Relaxed structures from a DFT study of these cases:
- HfCl4 adsorbed on a full inhibitor layer of butanethiol (bound by BuSH → C4H9S* + ½ H2; 5.0 per nm²) on Mo(110), with half a layer of O in threefold hollows (2×1)
- the reaction [C4H9S]* + HfCl4 → Cl* + [C4H9S]HfCl3 at a full inhibitor layer of butanethiol (bound by BuSH → C4H9S* + ½ H2; 5.0 per nm²) on Mo(110), with half a layer of O in threefold hollows (2×1)
- HfCl4 adsorbed on a full inhibitor layer of butanethiol (bound by BuSH → C4H9S* + ½ H2; 5.0 per nm²), less one molecule per cell, on Mo(110), with half a layer of O in threefold hollows (2×1)
- the reaction HfCl4 → HfCl3* + Cl* at a full inhibitor layer of butanethiol (bound by BuSH → C4H9S* + ½ H2; 5.0 per nm²), less one molecule per cell, on Mo(110), with half a layer of O in threefold hollows (2×1)
- the reaction [C4H9S]* + HfCl4 → Cl* + [C4H9S]HfCl3* at a full inhibitor layer of butanethiol (bound by BuSH → C4H9S* + ½ H2; 5.0 per nm²), less one molecule per cell, on Mo(110), with half a layer of O in threefold hollows (2×1)

They can include metastable forms and reference structures, such as a clean host or a free molecule. Learned potentials proposed many of the starting structures, and made any amorphous part.

A slab (C36Cl4H81HfMo104O13S9), relaxed in r2SCAN+rVV10 with the first 52 atoms held:
248
Lattice="13.7045 0 0 -5.4097 13.2607 0 0 0 32.5" pbc="T T F"
Mo 2.164 0.51 6
Mo 9.016 0.51 6
Mo -0.361 1.53 6
Mo 6.492 1.53 6
Mo 3.967 2.55 6
Mo 10.819 2.55 6
Mo 1.443 3.57 6
Mo 8.295 3.57 6
Mo -1.082 4.59 6
Mo 5.77 4.59 6
Mo 3.246 5.61 6
Mo 10.098 5.61 6
Mo 0.721 6.63 6
Mo 7.573 6.63 6
Mo -1.803 7.65 6
Mo 5.049 7.65 6
Mo 2.525 8.671 6
Mo 9.377 8.671 6
Mo 0 9.691 6
Mo 6.852 9.691 6
Mo -2.525 10.711 6
Mo 4.328 10.711 6
Mo 1.803 11.731 6
Mo 8.655 11.731 6
Mo -0.721 12.751 6
Mo 6.131 12.751 6
Mo 0 0 8.223
Mo 6.852 0 8.223
Mo 4.328 1.02 8.223
Mo 11.18 1.02 8.223
Mo 1.803 2.04 8.223
Mo 8.655 2.04 8.223
Mo -0.721 3.06 8.223
Mo 6.131 3.06 8.223
Mo 3.606 4.08 8.223
Mo 10.459 4.08 8.223
Mo 1.082 5.1 8.223
Mo 7.934 5.1 8.223
Mo -1.443 6.12 8.223
Mo 5.41 6.12 8.223
Mo 2.885 7.14 8.223
Mo 9.737 7.14 8.223
Mo 0.361 8.161 8.223
Mo 7.213 8.161 8.223
Mo -2.164 9.181 8.223
Mo 4.688 9.181 8.223
Mo 2.164 10.201 8.223
Mo 9.016 10.201 8.223
Mo -0.361 11.221 8.223
Mo 6.492 11.221 8.223
Mo -2.885 12.241 8.223
Mo 3.967 12.241 8.223
Mo 2.192 0.504 10.422
Mo -0.351 1.533 10.414
Mo 1.467 3.55 10.439
Mo 8.32 3.565 10.422
Mo 5.776 4.581 10.404
Mo 3.273 5.612 10.416
Mo 0.728 6.623 10.429
Mo 5.078 7.646 10.419
Mo 6.878 9.689 10.438
Mo 4.34 10.701 10.428
Mo 8.685 11.729 10.433
Mo 9.028 0.508 10.47
Mo 6.503 1.541 10.454
Mo 3.983 2.554 10.46
Mo 10.825 2.557 10.464
Mo -1.059 4.591 10.489
Mo 10.139 5.627 10.485
Mo 7.578 6.616 10.46
Mo -1.801 7.637 10.455
Mo 2.562 8.668 10.479
Mo 9.384 8.674 10.453
Mo 0.024 9.692 10.483
Mo -2.53 10.722 10.451
Mo 1.8 11.718 10.451
Mo -0.713 12.756 10.459
Mo 6.167 12.761 10.486
Mo 1.788 2.067 12.614
Mo 6.269 3.05 12.646
Mo 3.704 4.083 12.633
Mo 7.889 5.107 12.61
Mo 9.771 7.106 12.641
Mo 2.896 7.198 12.628
Mo 0.413 8.253 12.604
Mo 6.504 11.266 12.647
Mo 4.003 12.319 12.598
Mo 0.161 0.044 12.653
Mo 11.336 1.075 12.702
Mo 8.723 2.061 12.714
Mo -0.713 3.156 12.673
Mo 1.269 5.158 12.669
Mo 5.385 6.112 12.672
Mo 7.271 8.188 12.728
Mo -2.186 9.143 12.718
Mo 4.863 9.218 12.677
Mo 8.981 10.188 12.747
Mo -0.331 11.196 12.661
Mo -2.827 12.245 12.722
Mo 1.447 13.243 12.718
Mo 4.302 1.017 12.754
Mo 10.437 4.08 12.762
Mo -1.229 6.176 12.865
Mo 2.389 10.296 12.867
O 8.489 0.393 13.824
O 5.98 1.478 13.845
O 3.312 2.477 13.823
O 0.962 3.481 13.786
O 9.394 5.493 13.837
O 7.003 6.505 13.804
O 4.499 7.541 13.813
O 1.956 8.518 13.833
O -0.575 9.554 13.825
O 8.088 11.684 13.843
O 5.557 12.646 13.793
O -1.64 4.471 13.896
O -3.101 10.619 13.864
S -2.431 7.505 14.444
S 1.17 11.61 14.443
S 5.141 4.503 14.534
S 12.948 1.312 14.566
S 0.52 6.235 14.735
S 4.085 10.313 14.749
S 9.862 2.727 14.763
S 8.413 8.869 14.761
S -1.695 12.95 14.763
H 7.964 4.13 15.263
H 3.012 4.165 15.645
H 6.881 10.547 15.637
H -3.905 13.067 15.727
H 2.334 1.379 15.814
H 11.25 0.194 15.871
C 8.607 3.495 15.87
H 0.522 4.113 15.886
H 4.196 8.205 15.873
H 2.553 8.816 15.883
C 2.451 0.3 15.958
C 3.977 4.555 15.975
H -1.029 4.917 16.037
C 7.318 9.626 16.027
C 12.278 0.486 16.079
C 0.05 5.077 16.088
C 3.593 9.098 16.052
H 3.877 5.619 16.216
H 6.516 8.904 16.204
H 7.469 12.84 16.207
H 6.533 0.532 16.322
H 8.002 2.674 16.266
H 6.848 5.705 16.314
C -2.457 7.641 16.269
H -1.991 9.739 16.33
C 0.97 11.664 16.257
H -0.588 8.689 16.398
H -0.105 11.625 16.434
H 9.99 4.992 16.49
H 8.201 6.786 16.48
H 10.195 7.745 16.538
H 2.66 12.97 16.508
H -2.082 6.685 16.64
H 1.434 10.751 16.631
H 4.591 2.696 16.845
C -1.615 8.805 16.762
C 1.604 12.931 16.801
H 11.829 2.353 17.022
C 9.292 4.296 16.966
C 7.525 6.143 17.05
C 4.554 3.756 17.127
H 8.84 10.691 17.114
C 12.388 1.439 17.253
H 5.59 4.066 17.305
C 8.134 9.868 17.29
H -0.273 1.741 17.395
C 0.493 5.684 17.41
C 3.825 9.659 17.442
H -2.308 12.111 17.39
C -2.473 13.195 17.352
H 3.914 0.4 17.53
H 1.587 5.718 17.452
H 0.161 6.727 17.473
H 8.744 8.983 17.506
H 4.833 10.071 17.519
H 9.881 3.624 17.601
H 3.148 10.496 17.641
H 6.931 6.771 17.719
C 8.3 5.086 17.823
H 2.72 3.603 18.246
H 7.613 4.393 18.324
H 2.663 8.081 18.338
C -1.642 8.843 18.289
H 6.625 11.021 18.312
C 1.472 13.026 18.317
H -4.42 13.147 18.258
H 10.815 0.485 18.364
H 6.959 1.927 18.428
C 3.75 3.939 18.41
H 4.393 7.803 18.367
C 1.975 0.319 18.47
C 11.848 0.814 18.536
H 1.836 1.406 18.483
H 0.251 3.861 18.529
C 3.627 8.578 18.503
C 7.265 10.154 18.509
H 8.53 1.147 18.617
H -1.146 4.912 18.567
C -0.049 4.912 18.607
H 3.69 5.009 18.644
H 8.883 5.58 18.618
H -2.645 9.131 18.627
H 0.408 9.476 18.593
H -0.75 10.806 18.567
H 0.414 12.956 18.597
H -1.479 7.829 18.672
H 6.592 9.303 18.662
H 1.965 12.167 18.787
H 7.009 13.169 18.769
C 7.467 1.06 18.861
C -0.601 9.775 18.893
H 4.473 2.129 19.354
H 11.341 2.684 19.516
C 4.367 3.192 19.583
C 11.902 1.768 19.722
H 8.728 11.262 19.662
H 5.366 3.577 19.807
C 8.081 10.389 19.771
H -2.813 12.016 19.836
C -2.942 13.101 19.83
H 7.364 1.123 19.945
H -0.772 2.057 19.943
C 0.423 5.492 19.934
C 3.686 9.128 19.922
H 1.513 5.452 20.009
H 0.126 6.54 20.031
H 8.722 9.53 19.987
H -0.643 9.763 19.985
H 3.434 0.284 20.078
H 4.639 9.63 20.11
H 2.89 9.859 20.087
H 3.761 3.283 20.486
Cl 6.553 6.721 20.543
H 1.768 0.099 20.627
H 11.48 1.314 20.621
H 7.44 10.555 20.639
Cl 10.394 6.85 20.723
H 3.573 8.337 20.665
H 0.006 4.947 20.783
Cl 8.611 3.527 21.132
Hf 8.469 5.803 21.448
Cl 8.352 6.148 23.717

A slab (C36Cl4H81HfMo104O13S9), relaxed in r2SCAN+rVV10 with the first 52 atoms held:
248
Lattice="13.7045 0 0 -5.4097 13.2607 0 0 0 32.5" pbc="T T F"
Mo 2.164 0.51 6
Mo 9.016 0.51 6
Mo -0.361 1.53 6
Mo 6.492 1.53 6
Mo 3.967 2.55 6
Mo 10.819 2.55 6
Mo 1.443 3.57 6
Mo 8.295 3.57 6
Mo -1.082 4.59 6
Mo 5.77 4.59 6
Mo 3.246 5.61 6
Mo 10.098 5.61 6
Mo 0.721 6.63 6
Mo 7.573 6.63 6
Mo -1.803 7.65 6
Mo 5.049 7.65 6
Mo 2.525 8.671 6
Mo 9.377 8.671 6
Mo 0 9.691 6
Mo 6.852 9.691 6
Mo -2.525 10.711 6
Mo 4.328 10.711 6
Mo 1.803 11.731 6
Mo 8.655 11.731 6
Mo -0.721 12.751 6
Mo 6.131 12.751 6
Mo 0 0 8.223
Mo 6.852 0 8.223
Mo 4.328 1.02 8.223
Mo 11.18 1.02 8.223
Mo 1.803 2.04 8.223
Mo 8.655 2.04 8.223
Mo -0.721 3.06 8.223
Mo 6.131 3.06 8.223
Mo 3.606 4.08 8.223
Mo 10.459 4.08 8.223
Mo 1.082 5.1 8.223
Mo 7.934 5.1 8.223
Mo -1.443 6.12 8.223
Mo 5.41 6.12 8.223
Mo 2.885 7.14 8.223
Mo 9.737 7.14 8.223
Mo 0.361 8.161 8.223
Mo 7.213 8.161 8.223
Mo -2.164 9.181 8.223
Mo 4.688 9.181 8.223
Mo 2.164 10.201 8.223
Mo 9.016 10.201 8.223
Mo -0.361 11.221 8.223
Mo 6.492 11.221 8.223
Mo -2.885 12.241 8.223
Mo 3.967 12.241 8.223
Mo 2.193 0.504 10.422
Mo -0.351 1.532 10.414
Mo 1.467 3.549 10.438
Mo 8.32 3.565 10.421
Mo 5.776 4.58 10.404
Mo 3.272 5.613 10.416
Mo 0.728 6.623 10.429
Mo 5.078 7.645 10.418
Mo 6.878 9.689 10.437
Mo 4.34 10.701 10.428
Mo 8.685 11.729 10.432
Mo 9.028 0.507 10.469
Mo 6.504 1.541 10.454
Mo 3.984 2.555 10.459
Mo 10.826 2.557 10.463
Mo -1.058 4.591 10.488
Mo 10.14 5.628 10.483
Mo 7.579 6.616 10.46
Mo -1.8 7.638 10.456
Mo 2.563 8.668 10.48
Mo 9.385 8.675 10.453
Mo 0.025 9.691 10.483
Mo -2.528 10.723 10.45
Mo 1.8 11.718 10.451
Mo -0.713 12.757 10.458
Mo 6.167 12.76 10.486
Mo 1.787 2.067 12.613
Mo 6.27 3.052 12.644
Mo 3.702 4.084 12.631
Mo 7.889 5.11 12.609
Mo 9.773 7.106 12.638
Mo 2.895 7.199 12.631
Mo 0.412 8.255 12.606
Mo 6.504 11.265 12.646
Mo 4.001 12.319 12.598
Mo 0.161 0.043 12.652
Mo 11.335 1.075 12.7
Mo 8.722 2.062 12.712
Mo -0.715 3.156 12.674
Mo 1.269 5.157 12.669
Mo 5.384 6.113 12.673
Mo 7.269 8.189 12.727
Mo -2.185 9.144 12.717
Mo 4.864 9.216 12.676
Mo 8.982 10.189 12.745
Mo -0.329 11.197 12.658
Mo -2.827 12.247 12.724
Mo 1.447 13.244 12.717
Mo 4.303 1.018 12.753
Mo 10.436 4.081 12.762
Mo -1.229 6.175 12.865
Mo 2.388 10.296 12.869
O 8.488 0.394 13.823
O 5.98 1.48 13.843
O 3.312 2.479 13.82
O 0.961 3.48 13.785
O 9.394 5.494 13.837
O 7.003 6.507 13.803
O 4.497 7.541 13.815
O 1.956 8.52 13.837
O -0.577 9.558 13.826
O 8.088 11.684 13.841
O 5.557 12.647 13.79
O -1.641 4.471 13.895
O -3.1 10.62 13.862
S -2.43 7.505 14.442
S 1.168 11.612 14.445
S 5.137 4.503 14.534
S 12.945 1.312 14.564
S 0.522 6.236 14.734
S 4.094 10.318 14.745
S 9.86 2.729 14.76
S 8.416 8.87 14.756
S -1.7 12.958 14.767
H 7.949 4.117 15.263
H 6.889 10.556 15.633
H 3.022 4.152 15.668
H -3.905 13.087 15.736
H 2.32 1.408 15.774
H 11.255 0.169 15.857
C 2.448 0.335 15.949
C 8.612 3.504 15.872
H 0.526 4.114 15.881
H 4.242 8.223 15.886
H 2.586 8.804 15.886
C 3.979 4.574 15.979
H -1.025 4.916 16.036
C 7.332 9.64 16.025
C 12.273 0.487 16.077
C 0.053 5.077 16.088
C 3.621 9.106 16.057
H 3.856 5.642 16.185
H 6.535 8.916 16.217
H 7.483 12.856 16.222
H 6.519 0.533 16.33
H 8.028 2.682 16.296
H 6.864 5.72 16.305
C -2.466 7.63 16.266
H -2.023 9.733 16.338
C 0.958 11.664 16.258
H 9.974 5.043 16.434
H -0.608 8.698 16.409
H -0.117 11.623 16.431
H 8.181 6.835 16.514
H 10.185 7.721 16.532
H 2.646 12.971 16.514
H -2.081 6.676 16.633
H 1.423 10.751 16.633
C -1.638 8.801 16.768
C 1.59 12.931 16.806
H 4.611 2.757 16.929
C 9.306 4.336 16.938
H 11.767 2.349 16.995
C 7.519 6.159 17.06
H 8.863 10.717 17.084
C 12.343 1.452 17.244
C 4.583 3.83 17.156
H 5.622 4.145 17.292
C 8.164 9.892 17.275
C 2.935 0.023 17.355
H -0.329 1.78 17.4
C 0.497 5.679 17.411
H 1.591 5.73 17.445
C 3.839 9.683 17.442
H -2.303 12.202 17.435
H 3.908 0.502 17.52
H 0.149 6.716 17.486
H 8.781 9.011 17.486
H 4.843 10.106 17.522
H 9.929 3.687 17.563
H 3.151 10.515 17.629
H 6.899 6.752 17.737
C 8.319 5.11 17.817
H 10.78 0.458 18.335
H 2.785 3.726 18.343
H 7.649 4.403 18.322
C -1.674 8.836 18.295
H 6.679 11.056 18.319
C 1.456 13.02 18.323
H -4.425 13.247 18.255
C 1.961 0.445 18.449
H 1.804 1.529 18.402
H 4.41 7.834 18.381
H 2.68 8.112 18.354
C 11.796 0.826 18.523
H 6.951 1.921 18.456
H 0.309 3.847 18.527
C 3.816 4.08 18.451
C 3.645 8.611 18.513
C 7.313 10.183 18.506
H 8.521 1.134 18.62
H -1.119 4.857 18.57
C -0.022 4.889 18.607
H 3.752 5.162 18.622
H 8.903 5.606 18.608
H -2.685 9.097 18.629
H 0.358 9.522 18.614
H -0.832 10.822 18.573
H 0.398 12.954 18.602
H -1.484 7.827 18.677
H 6.634 9.338 18.668
H 1.946 12.156 18.788
H 6.984 13.205 18.783
C 7.46 1.048 18.873
C -0.661 9.796 18.904
H 4.583 2.336 19.485
H 11.195 2.686 19.464
C 4.481 3.412 19.646
H 8.829 11.254 19.626
C 11.79 1.798 19.695
C 2.451 0.05 19.836
H 5.485 3.814 19.806
C 8.152 10.407 19.755
H 12.804 2.134 19.928
C 0.436 5.479 19.934
C 3.709 9.171 19.927
H -2.812 12.229 19.904
H 7.369 1.099 19.959
H 1.527 5.476 20.005
H 0.103 6.515 20.038
H 8.762 9.526 19.978
H -0.712 9.786 19.996
H 3.408 0.523 20.065
H 4.667 9.663 20.112
H 2.921 9.912 20.087
H 1.741 0.341 20.613
H 11.372 1.342 20.594
H 3.909 3.562 20.564
Cl 6.651 6.868 20.592
H 7.527 10.611 20.628
H 3.586 8.387 20.676
H 0.042 4.916 20.783
Cl 10.483 6.794 20.779
Cl 8.505 3.58 21.187
Hf 8.508 5.858 21.518
Cl 8.4 6.206 23.787

A slab (C36H81Mo104O13S9), relaxed in r2SCAN+rVV10 with the first 52 atoms held:
243
Lattice="13.7045 0 0 -5.4097 13.2607 0 0 0 27.5" pbc="T T F"
Mo 2.164 0.51 6
Mo 9.016 0.51 6
Mo -0.361 1.53 6
Mo 6.492 1.53 6
Mo 3.967 2.55 6
Mo 10.819 2.55 6
Mo 1.443 3.57 6
Mo 8.295 3.57 6
Mo -1.082 4.59 6
Mo 5.77 4.59 6
Mo 3.246 5.61 6
Mo 10.098 5.61 6
Mo 0.721 6.63 6
Mo 7.573 6.63 6
Mo -1.803 7.65 6
Mo 5.049 7.65 6
Mo 2.525 8.671 6
Mo 9.377 8.671 6
Mo 0 9.691 6
Mo 6.852 9.691 6
Mo -2.525 10.711 6
Mo 4.328 10.711 6
Mo 1.803 11.731 6
Mo 8.655 11.731 6
Mo -0.721 12.751 6
Mo 6.131 12.751 6
Mo 0 0 8.223
Mo 6.852 0 8.223
Mo 4.328 1.02 8.223
Mo 11.18 1.02 8.223
Mo 1.803 2.04 8.223
Mo 8.655 2.04 8.223
Mo -0.721 3.06 8.223
Mo 6.131 3.06 8.223
Mo 3.606 4.08 8.223
Mo 10.459 4.08 8.223
Mo 1.082 5.1 8.223
Mo 7.934 5.1 8.223
Mo -1.443 6.12 8.223
Mo 5.41 6.12 8.223
Mo 2.885 7.14 8.223
Mo 9.737 7.14 8.223
Mo 0.361 8.161 8.223
Mo 7.213 8.161 8.223
Mo -2.164 9.181 8.223
Mo 4.688 9.181 8.223
Mo 2.164 10.201 8.223
Mo 9.016 10.201 8.223
Mo -0.361 11.221 8.223
Mo 6.492 11.221 8.223
Mo -2.885 12.241 8.223
Mo 3.967 12.241 8.223
Mo 2.194 0.503 10.422
Mo -0.351 1.532 10.416
Mo 1.467 3.549 10.438
Mo 8.318 3.565 10.422
Mo 5.776 4.581 10.407
Mo 3.274 5.614 10.417
Mo 0.73 6.625 10.429
Mo 5.078 7.644 10.418
Mo 6.878 9.691 10.437
Mo 4.34 10.702 10.428
Mo 8.685 11.729 10.435
Mo 9.028 0.507 10.47
Mo 6.503 1.54 10.46
Mo 3.984 2.555 10.458
Mo 10.825 2.559 10.464
Mo -1.058 4.592 10.486
Mo 10.14 5.626 10.484
Mo 7.578 6.616 10.459
Mo -1.798 7.638 10.454
Mo 2.563 8.67 10.481
Mo 9.383 8.676 10.451
Mo 0.026 9.69 10.483
Mo -2.528 10.72 10.452
Mo 1.8 11.719 10.452
Mo -0.714 12.756 10.46
Mo 6.167 12.761 10.486
Mo 1.791 2.07 12.607
Mo 6.267 3.058 12.644
Mo 3.705 4.09 12.637
Mo 7.888 5.112 12.613
Mo 9.776 7.106 12.632
Mo 2.896 7.202 12.632
Mo 0.414 8.257 12.61
Mo 6.503 11.266 12.647
Mo 3.998 12.321 12.602
Mo 0.165 0.039 12.655
Mo 11.33 1.078 12.695
Mo 8.721 2.069 12.717
Mo -0.713 3.155 12.679
Mo 1.273 5.155 12.668
Mo 5.385 6.116 12.681
Mo 7.268 8.188 12.727
Mo -2.183 9.151 12.715
Mo 4.865 9.212 12.671
Mo 8.981 10.188 12.748
Mo -0.322 11.194 12.658
Mo -2.828 12.252 12.731
Mo 1.446 13.243 12.723
Mo 4.306 1.015 12.755
Mo 10.433 4.084 12.763
Mo -1.226 6.169 12.853
Mo 2.382 10.298 12.867
O 8.488 0.399 13.827
O 5.983 1.486 13.842
O 3.317 2.483 13.813
O 0.966 3.482 13.786
O 9.398 5.503 13.837
O 7.007 6.505 13.812
O 4.495 7.545 13.822
O 1.961 8.524 13.842
O -0.579 9.56 13.83
O 8.084 11.681 13.845
O 5.56 12.656 13.787
O -1.642 4.474 13.894
O -3.1 10.62 13.864
S -2.429 7.493 14.423
S 12.941 1.322 14.549
S 1.161 11.605 14.461
S 5.128 4.521 14.552
S 0.521 6.245 14.722
S 4.104 10.338 14.72
S 9.841 2.743 14.768
S 8.408 8.858 14.757
S -1.726 12.981 14.78
H 8.177 4.373 15.415
H 2.153 1.454 15.508
H 6.825 10.521 15.589
H 11.24 0.228 15.869
C 2.46 0.488 15.915
C 8.592 3.491 15.902
H 3.224 3.845 15.87
H 0.616 4.154 15.913
H 3.447 5.615 15.854
H 4.257 8.267 15.908
H 2.607 8.866 15.927
H -3.82 13.087 15.947
H 7.797 2.749 16.026
C 3.953 4.653 15.978
H -0.988 4.861 16.007
C 7.364 9.679 16.024
C 12.257 0.555 16.086
C 0.077 5.089 16.086
C 3.648 9.16 16.068
C -2.595 7.5 16.239
H 6.64 8.924 16.348
C 0.876 11.572 16.27
H 7.467 12.932 16.268
H 6.291 0.441 16.399
H 10.036 7.495 16.422
H -2.369 9.622 16.428
H -0.201 11.452 16.403
H -0.859 8.736 16.516
H -2.161 6.559 16.585
H 1.391 10.682 16.636
H 2.462 12.981 16.624
H 7.792 6.153 16.771
C -1.907 8.714 16.834
H 8.912 10.931 16.815
H 11.757 2.456 16.924
C 1.401 12.862 16.875
H 10.135 4.457 17.043
H 4.008 1.252 17.192
C 12.322 1.565 17.215
C 9.25 3.836 17.23
H 5.54 5.323 17.244
C 8.27 10.113 17.166
C 3.102 0.638 17.283
H 5.239 3.596 17.324
C 4.743 4.573 17.27
H -0.35 1.891 17.366
C 0.452 5.748 17.401
H 1.535 5.896 17.438
H 8.943 9.289 17.426
C 3.906 9.787 17.425
H 0.014 6.751 17.456
H 4.934 10.156 17.478
H 3.267 10.664 17.572
H -1.977 12.915 17.639
H 9.608 2.913 17.697
C 8.075 6.027 17.821
H 1.874 2.258 17.963
H 8.988 6.603 17.99
H 7.348 4.03 18.213
C 8.302 4.564 18.187
H 6.782 11.312 18.157
H 10.727 0.666 18.342
C 2.167 1.26 18.311
H 1.242 0.675 18.364
H 7.29 6.477 18.435
H 4.376 7.952 18.435
H 2.668 8.346 18.442
C -1.999 8.694 18.358
C 7.506 10.532 18.414
C 1.205 12.912 18.387
C 11.76 0.995 18.514
H 6.438 1.802 18.52
H 0.408 3.919 18.532
H 3.084 4.048 18.544
C 3.893 4.786 18.517
H 3.412 5.767 18.459
H -1.09 4.817 18.572
C 0 4.933 18.607
C 3.669 8.783 18.55
H 0.153 12.719 18.627
H 8.081 1.211 18.746
H -1.556 7.766 18.736
H -3.053 8.667 18.659
H -0.253 9.925 18.729
H -1.768 10.826 18.651
H 12.323 0.098 18.789
H 6.919 9.678 18.774
H 1.778 12.106 18.861
C 7.031 0.997 18.963
C -1.313 9.893 18.996
H 8.707 4.506 19.203
H -4.674 11.873 19.178
H 11.243 2.894 19.433
C 8.432 11.023 19.519
C 2.802 1.348 19.691
H 3.743 1.902 19.654
C 11.807 1.988 19.668
C 4.717 4.705 19.796
H 5.477 5.49 19.82
H 9.127 10.238 19.824
H -0.869 2.288 19.881
H 5.238 3.747 19.872
C 0.417 5.559 19.931
C 3.818 9.401 19.934
H 6.895 1.038 20.045
H 1.505 5.633 20.002
H 0.014 6.57 20.032
H 3.023 0.351 20.08
H 4.817 9.821 20.07
H -1.385 9.869 20.085
H 3.099 10.211 20.078
H 2.147 1.849 20.407
H 7.876 11.341 20.404
H 11.387 1.559 20.58
H 4.093 4.816 20.684
H 3.654 8.664 20.723
H 0.063 4.973 20.781
